Simulation summary

Task: estimate the DFT-r2SCAN result for Ti<sub>3</sub>MoAl<sub>4</sub> (I4/mmm).
Answer: density ρ 4.60 g/cm^3, atomisation energy per atom 4.65 eV atom⁻¹ and DOS at E<sub>F</sub> 0.65 per eV per atom

Q: What does DFT-r2SCAN give for Na<sub>2</sub>PtH<sub>2</sub> (I4/mmm)?
A: The magnetic moment per atom is 0.00 μB/atom.

Q: What does DFT-r2SCAN give for cuprous bromide (P4/nmm)?
A: The calculated monolayer E<sub>g</sub>,dir − E<sub>g</sub> is 0.00 eV, the IP of the freestanding monolayer is 5.41 eV, the vacuum level difference across the freestanding monolayer is 0.00 eV, the calculated bulk-to-monolayer band-gap widening is 0.59 eV and the areal magnetization of an isolated monolayer is 0 μB per nm².

Q: What does DFT-r2SCAN give for TlSbO<sub>3</sub> (P-31c)?
A: The magnetic moment per atom is 0.00 μB/atom.

Q: What does r2SCAN+rVV10 give for ZnSe2·5H2O (P21)?
A: The magnetic moment per atom is 0.00 μB/atom.

Q: What does DFT-HSE06 give for ZnBe<sub>2</sub>S<sub>3</sub> (P-4m2)?
A: The calculated band gap is 3.79 eV.

Task: estimate the DFT-r2SCAN result for LiMgTaO<sub>4</sub> (Cmcm).
Answer: formation energy -2.86 eV atom⁻¹

Task: estimate the DFT-r2SCAN result for Y<sub>12</sub>Ni<sub>5</sub>Ga<sub>2</sub> (Imm2).
Answer: largest atom-resolved magnetic moment 0.15 μ_B, volume magnetization μ<sub>0M</sub> 0.02 T, spin polarization ratio at the Fermi energy (absolute value) 6 % and energy gain of the FM state over the most stable alternative spin configuration 10 meV per magnetic atom

Task: estimate the r2SCAN+rVV10 result for Na<sub>2</sub>CdSe<sub>2</sub> (Pbcn).
Answer: atomic volume 26.4 A^3/atom

Q: What does r2SCAN+rVV10 give for CsAuI<sub>2</sub>Br (I4/mmm)?
A: The magnetic moment per atom is 0.00 μB/atom.

Task: estimate the r2SCAN+D4 result for bismuth(I) bromide (C2/m).
Answer: formation energy -0.52 eV atom⁻¹

Task: estimate the DFT-r2SCAN result for RbNaZrF<sub>6</sub> (Immm).
Answer: density ρ 3.45 g/cm^3, energy relative to the most stable decomposition products 22 meV atom⁻¹ and atomisation energy per atom 5.06 eV atom⁻¹